With PBEsol ΔSCF on r2SCAN+rVV10 geometries, we obtain for a surface Co atom (bonded to 9 Co, and to 2 O of the adsorbate; 0.3 Å above the adsorbate-free surface's top heavy atom) beside the adsorbed product of the step O2 → O* + O* (O2 dissociates at its O-O bond) on clean Co(0001) (coverage 1.19 × 10¹⁴ cm⁻²) (remark: the product may have lower forms; about the mean of a spin-split line) a binding energy offset of the cobalt 2p3/2 photoemission peak from the substrate's own peak of 0.00 eV.